Au3Cu in Pm-3m, cubic, point defect Hg_Au, x_Hg = 16.7% by LDA -> density of states within about 0.4 eV of the Fermi energy 0.285 states/eV per atom